trigonal Pb3Ge3S2Se4 [P-3m1, trigonal] / PET-OMat-S (machine-learned potential) / C44: 44.38 GPa / νH: 0.264 / polycrystalline longitudinal elastic wave velocity vl: 3.641 km s⁻¹ / transverse elastic wave velocity in the polycrystal: 2.063 km s⁻¹ / θD from the mean sound velocity: 232.6 K
tetragonal ordered LaP0.2Sb0.8 [I4/mmm, tetragonal] / HSE06 hybrid DFT / calculated energy gap: 0.00 eV
rhombohedral Rb3K2CuAsP [R-3m, rhombohedral], R-3m ordering, 100% unlike pairs / r2SCAN meta-GGA / configurational energy (R3m ordering taken as zero): 0.023 meV per atom
Ta2RhAuCo2Cd2 [P-4m2] / PET-OMat-S (machine-learned potential) / average volume per atom: 15.9 Å^3/atom